Calculated properties

HfNb₄N₅ (I4/m, tetragonal)
functional: PET-OMAD-S (machine-learned potential)
bulk modulus: 283 GPa

Pb₂SnSe₃ (P3̄m1, trigonal), under 2 GPa pressure
functional: MACE-MPA-0 (machine-learned potential)
remark: without LO-TO splitting
highest phonon wavenumber at q = 0 (without LO–TO splitting): 166 1/cm